Calculated properties

Within rSCAN, TaScO4 (space group Cmmm) (+2% uniaxial strain along [010], other dimensions held) is found to have a computed smallest direct gap of 3.086 eV.
Ti2S3 (space group R-3) was studied in WC, where its density of states within about 0.2 eV of the Fermi level equals 0.634 states/eV per atom.